Simulation summary

MgRuSbO6 (P42nm) by r²SCAN -> magnesium phonon band centre 333 cm⁻¹, ruthenium phonon band centre 270 cm⁻¹, antimony phonon band centre 227 cm⁻¹, oxygen phonon band centre 468 cm⁻¹
monoclinic lanthanum cobalt manganite by r2SCAN+U -> lanthanum phonon band centre 128 cm⁻¹, cobalt phonon band centre 234 cm⁻¹, manganese phonon band centre 345 cm⁻¹, oxygen phonon band centre 391 cm⁻¹
Mo9Se11 (molybdenum selenide) (P63/m) by r²SCAN -> molybdenum phonon band centre 190 cm⁻¹, selenium phonon band centre 154 cm⁻¹
ordered Cs0.75Na0.25Pb (Cmcm) by r²SCAN -> cesium phonon band centre 43 cm⁻¹, sodium phonon band centre 133 cm⁻¹, lead phonon band centre 62 cm⁻¹
Sr3Cr2Ge3O12 (Ia-3d) by r2SCAN+U -> strontium phonon band centre 163 cm⁻¹, chromium phonon band centre 300 cm⁻¹, germanium phonon band centre 297 cm⁻¹, oxygen phonon band centre 461 cm⁻¹
NaNd(SO4)2 (P-1) by r²SCAN -> sodium phonon band centre 144 cm⁻¹, neodymium phonon band centre 140 cm⁻¹, sulfur phonon band centre 690 cm⁻¹, oxygen phonon band centre 510 cm⁻¹
Co2VGa intermetallic (Fm-3m) by r²SCAN -> cobalt phonon band centre 206 cm⁻¹, vanadium phonon band centre 242 cm⁻¹, gallium phonon band centre 201 cm⁻¹
Eu4OCl6 (P63mc) by r2SCAN+rVV10 -> europium phonon band centre 90 cm⁻¹, oxygen phonon band centre 365 cm⁻¹, chlorine phonon band centre 156 cm⁻¹
cubic perovskite rubidium cobalt fluoride by r2SCAN+U -> average phonon frequency ⟨ω⟩ 217 cm⁻¹, equivalent Debye temperature for the first phonon frequency moment 416 K, widest gap in the phonon density of states 0 cm⁻¹, zero-point energy correction 40.3 meV per atom, constant-volume specific heat (Cv, 298 K) 0.557 J/g·K; vs measured: Debye temperature 397.3 K (perovskite (cubic), 295 K, from elastic constants, from room-temperature elastic constants, Hill average)
zavaritskite (BiOF) (P4/nmm) by r²SCAN -> bismuth phonon band centre 99 cm⁻¹, oxygen phonon band centre 342 cm⁻¹, fluorine phonon band centre 189 cm⁻¹
K2VO2(PO4) (P21/c) by r²SCAN -> potassium phonon band centre 119 cm⁻¹, vanadium phonon band centre 384 cm⁻¹, phosphorus phonon band centre 630 cm⁻¹, oxygen phonon band centre 472 cm⁻¹
YMoN3 (yttrium molybdenum nitride) (Pmc21) by r²SCAN -> yttrium phonon band centre 169 cm⁻¹, molybdenum phonon band centre 265 cm⁻¹, nitrogen phonon band centre 500 cm⁻¹